At the r2SCAN meta-GGA level, SiC (polytype 3C, space group F-43m, dopant O, C-site dopant occupancy 3.12%, concentration 1.5×10²¹ cm⁻³) (periodic array of neutral dopants, at the undoped r2SCAN lattice, second-lowest competing form, site symmetry mm2) (remark: not checked against measurements) shows an E$_{rel}$ vs. the preferred configuration of 3m site symmetry of 0.35 eV, an average bond length around O of 2.033 Å, a min. NN distance of O of 1.695 Å, a max. O NN distance of 2.371 Å and a displacement of the O atom from its ideal lattice site of 0.63 Å.

According to HSE06 hybrid DFT, a native O interstitial in hexagonal La$_{2}$O$_{3}$ (total spin moment of 1 μB in the -1 charge state and 0 μB in the -2 charge state) (remark: one charge is never the lowest (negative U); such values missed their lab check) has a lattice relaxation energy in charge state -1, starting from the relaxed structure of charge state -2 of 1.17 eV, a S (q = -1, from the q = -2 geometry) of 45, an accepting-mode phonon energy ħΩ for charge state -1, along the -1/-2 configuration coordinate of 22 meV, a lattice relaxation energy in charge state -2, starting from the relaxed structure of charge state -1 of 1.36 eV, a S (q = -2, from the q = -1 geometry) of 51 and an accepting-mode phonon energy ħΩ for charge state -2, along the -1/-2 configuration coordinate of 23 meV.

At the PBEsol + harmonic transition-state theory on rescaled r2SCAN geometries and vibrations level, Br interstitial migration in Pd (space group Fm$\bar{3}$m, no. 225) (p(HBr) = p(H$_{2}$) = 1 bar, assuming a dilute solution and no compound formation) (remark: not checked against measurements; run without spin, though r2SCAN would give the crystal moments; the small cell strains the interstitial, raising its energy; the small cell strains the saddle, raising its energy; the barrier differs much at the rougher settings that chose the path) shows a log₁₀ of the permeability Φ (atoms m⁻¹ s⁻¹) at 100 °C of -54.6, a log₁₀ of the permeability Φ (atoms m⁻¹ s⁻¹) at 400 °C of -22.5 and a log₁₀ of the permeability Φ (atoms m⁻¹ s⁻¹) at 800 °C of -7.5.

According to HSE06-D3//r2SCAN+rVV10, GeH$_{4}$ on clean β-Si$_{3}$N$_{4}$(0001) (not dissociated, surface concentration 0.67E14 cm-2) (remark: not checked against measurements; the surface is metastable, as it has a lower form; at best metastable, as a reacted form is lower in r2SCAN+rVV10) has an adsorbate binding energy E$_{b}$ (more negative = stronger binding) of -1.11 eV.

According to r2SCAN+rVV10, the reaction Y(OCH3)* + F* + CH3OH(g) → Y(OCH3)2* + HF(g) at a top Y atom (originally bonded to 8 F) on YF$_{3}$(010) (periodic surface cell, 1.66 nm² in area) (remark: not checked against measurements) has a reaction energy for uptake of the ligand of 0.52 eV.

At the TASK level, an O-vacancy–2H complex near the interface of a HfSiO$_{4}$ overlayer on Si(001) (d = 0.4 Å from interface 1 (upper Si(001)/a-HfSiO$_{4}$ interface) into amorphous HfSiO$_{4}$) (remark: one site in one model; the passivant doesn't stay bonded at the defect; its depth differs with its charge; the same calculation in HSE06 missed its lab check) shows a (+2/0) charge transition level above the Si VBM of 0.15 eV.

According to r2SCAN meta-GGA, the O atom (of those within 4 Å) whose 1s level changes most at an O vacancy (charge +2) in non-crystalline In–Ga–Zn oxide with [In]:[Ga]:[Zn] = 1:3:2 (remark: such values missed their lab check; a learned potential made the glass; some sites include a lasting rearrangement of the glass) has a mean abs(C_Q) of ¹⁷O over 33 sites of 4.31 MHz, a minimum absolute nuclear quadrupole coupling constant C_Q of oxygen-17 among 33 sites of 1.90 MHz, a 33-site maximum of the magnitude of C_Q = eQV_zz/h for O-17 of 7.03 MHz and a SD (1σ) of abs(C_Q) for ¹⁷O over 33 sites of 1.36 MHz.

At the r2SCAN+rVV10 level, the removal of one surface atom as TiF4(g) on fluorinated TiO$_{2}$(110) (rutile, rearranged, with terminal F and μ-F) + 5.2 adsorbed HF per nm² (periodic surface cell, 1.15 nm² in area) (remark: not checked against measurements; a rebuilt layer, which a real surface needn't reach; an upper bound; sensitive to the slab's thickness) shows an energy required for removal at the least strongly held site found, any ligands being taken from the surface of 1.42 eV.